Calculated properties

V2Pt3Ir3 (space group P-6m2); PET-MAD-S 1.6 (machine-learned potential); elastic tensor component C44: 128.8 GPa; Poisson's ratio (Voigt–Reuss–Hill average): 0.268; isotropic aggregate VP: 5.132 km/s; shear sound speed (polycrystalline): 2.889 km/s; Debye temperature ΘD from the average sound velocity: 395.4 K
Ca2SiTe4 (space group I-42m); SevenNet-0 (machine-learned potential); volume: 41.7 Å³ per atom
L11 PtAg (space group R-3m); HISS; computed electronic band gap: 0.00 eV
TaAu (space group P4/nmm), +1.2% uniaxial strain along [100]; PET-OMAD-S (machine-learned potential); lowest optical phonon frequency at Γ (imaginary shown as negative): 52.09 cm-1
ordered Nb3Te0.5Se0.5 (space group Pm-3); vdW-DF3-opt1; N(E) within ~0.4 eV of EF: 0.573 states/eV per atom; max. Γ phonon freq. (computed cell): 271.0 cm-1; energy relative to the composition-weighted average of Nb3Te and Nb3Se in their Pm-3n forms: 17.95 meV atom⁻¹
In2GaPSb2 (space group I-4m2); PET-OMAD-S (machine-learned potential) (remark: without LO-TO splitting); highest optical phonon frequency at Γ: 284 cm-1
Ni2LaP2 (space group I4/mmm), biaxially strained by -1% in the (001) plane; AM05; N(E) within ~0.2 eV of EF: 0.357 states/eV per atom; strain energy per atom: 2.395 meV atom⁻¹; mean in-plane stress σ∥ (positive = tensile): -2.624 GPa
Ca2Pd3Sb (space group R-3m); GGA-PBEsol; lowest optical phonon frequency at Γ (imaginary shown as negative): 73.78 cm-1; basal-plane resistivity due to electron-phonon scattering at 300 K: 22.30 μΩ-cm; phonon resistivity ρph parallel to c at T = 300 K: 8.978 μΩ-cm; electron-phonon interaction constant lambda: 0.266; electronic mean free path ℓ at 300 K: 10.78 nm
caesium niobate (space group R3m); HSE06+BSE; binding energy of the lowest Q = 0 exciton: 1.462 eV; first bright exciton energy EX: 3.990 eV; 589 nm refractive index with excitonic contributions included: 2.137
VMgI3Br (space group C2/m); rVV10; K0: 21 GPa
SrO2 (space group Pna21); BEEF-vdW; computed electronic band gap: 3.53 eV
Ag2ScYSr2Se6 (space group Cm); GGA-PBEsol; E_f: -1.46 eV/atom
MoTa5 (space group Cmmm); r2SCAN+SOC; volume: 17.6 Å³ per atom
SnCa3F2 (space group Cmcm); DFT-LDA; computed electronic band gap: 0.97 eV
Hg7MgSSe7 (space group P3m1); PET-OMAD-S (machine-learned potential); E_f: -0.32 eV/atom
YNi2B2 (space group C2/c); GGA-PBEsol; N(E) within ~0.2 eV of EF: 0.466 states/eV per atom
Ru4Nb3TaLa2 (space group C222); PET-OMat-S (machine-learned potential); lowest optical phonon frequency at Γ (imaginary shown as negative): 67.98 cm-1
HgSbP (space group P3m1); sX-LDA; N(E) within ~0.2 eV of EF: 0.167 states/eV per atom; avg. Fermi velocity vF: 5.767 10⁵ m/s
ordered AlP0.8Sb0.2 (space group I-4); GGA-PBEsol; relative permittivity εr (electronic contribution, averaged over directions): 9.274; isotropically averaged refractive index n(λ → ∞): 3.045
Re3S5Te (space group Cm); BEEF-vdW; computed electronic band gap: 0.00 eV
CoGaLa2O6 (space group R-3); GGA-PBEsol; computed electronic band gap: 0.64 eV
AuPt2La (space group P4/mmm); DFT-LDA; computed electronic band gap: 0.00 eV
Ni5Mo (space group Cmmm); r2SCAN meta-GGA; lowest optical phonon frequency at Γ (imaginary shown as negative): 168.0 cm-1
Ag2MgBaTe2F2 (space group P4mm); r2SCANh; computed lowest direct band-gap energy E_dir: 1.270 eV
strontium aluminum tantalate (space group P4/mmm); SevenNet-0 (machine-learned potential); E_f: -3.06 eV/atom
TaAu3Se2Te2 (space group Cmm2); TASK; me*: 0.27 m0
ZnTa3B8 (space group P6/mmm); PET-OMat-S (machine-learned potential); E_f: -0.41 eV/atom
ordered AlP0.4Sb0.6 (space group R3m); PET-MAD-S 1.6 (machine-learned potential); E_f: -0.36 eV/atom
GaSc2P (space group Cmcm), biaxially strained by -1% in the (001) plane; r2SCAN meta-GGA (remark: without LO-TO splitting); highest optical phonon frequency at Γ: 381 cm-1
MoTe3S8 (space group R-3m); HSE06 hybrid DFT; magnetic moment: 0.17 μB/atom
Zn2Hg2BeSe5 (space group I-4m2), -1.2% axial strain in the [100] direction; r2SCAN meta-GGA; strain energy per atom: 0.736 meV atom⁻¹; σ (uniaxial, tension positive): -0.825 GPa
Cd2Hg2ZnS5 (space group R3m), +1.5% biaxial strain in the (0001) plane, other dimensions held; GGA-PBEsol (remark: without LO-TO splitting); highest optical phonon frequency at Γ: 309 cm-1